First-principles data

Compound	System	Method	Interatomic distance d(Lu-O) [Å]
gaseous LuO⁺	singlet, cation of: lutetium monoxide	ωB97X-D3(BJ)	1.729